Compound; Symmetry; lab value; Functional; Remark; E_f [eV per atom]
hafnium nitride (HfN); P63/mmc, no. 194; HfN (B1, Fm-3m): formation enthalpy -88.2 kcal/mol (298 K); RPA@r2SCAN; -; -1.7
Mn3Ru; Pm-3m, no. 221; -; DFT-LDA; doubtful; 0.1
Rb2SrCdAs2; P-4m2; -; DFT-LDA; -; -0.7
TiTaMoIr; F-43m, no. 216; -; GGA-PBEsol; -; -0.6
Cs4Mg2Cd2AsP3; Fmm2, no. 42; -; GGA-PBEsol; -; -0.5
CsNaIn2O2; Cm, no. 8; -; GGA-PBEsol; -; -1.0
Au3Co2NiO6; C2/m, no. 12; -; DFT-LDA; "not the ground state; doubtful: it includes the strain energy of another functional's geometry"; -1.0
Sc6As2PSb3; C2/m, no. 12; -; GGA-PBEsol; -; -1.2
Ni2AuCd; P4/mmm, no. 123; -; rSCAN; -; 0.1
chalcopyrite magnesium silicon arsenide; -; -; GGA-PBEsol; -; -0.3
Ta2NbIr; P42/mmc, no. 131; -; MS-PBEl; doubtful: it includes the strain energy of another functional's geometry; -0.5
Sc2Ni3Pt; R-3m, no. 166; -; GGA-PBEsol; -; -0.7